First-principles data

* TaVC₂ (P-6m2, No. 187): r²SCAN average DOS within approximately ±0.2 eV of the Fermi level 0.546 states/eV per atom, average Fermi velocity 4.601 10⁵ m/s, direction-averaged Drude plasma frequency 5.449 eV, in-plane Drude plasma frequency 4.639 eV, c-axis unscreened plasma energy 6.785 eV, direction-averaged ρλ 8.585 10⁻¹⁶ Ω m²